Simulation summary

[rev-vdW-DF2] BrCl₂HRb₄ (P2/m), +1% uniaxial deformation along [100]: calculated band gap = 3.32 eV
[PBEsol] Ca₂Ge₂RhRu (P-4m2), fixed Sr₂RuRhGe₂ cell: density of states within about 0.2 eV of the Fermi level = 0.611 states/eV per atom, Drude plasma energy (mean over directions) = 2.884 eV, Drude plasma energy (in the basal plane) = 2.869 eV, Drude plasma energy (along c) = 2.914 eV, resistivity times mean free path, ρλ (mean over directions) = 20.19 10⁻¹⁶ Ω m², resistivity times mean free path, ρλ (in the basal plane) = 20.76 10⁻¹⁶ Ω m²
[r2SCAN+rVV10] IrMgRuTi (F-43m): formation energy = -0.63 eV per atom
[PBEsol] Cl₄LiMgNa (P2/m): formation energy = -1.90 eV per atom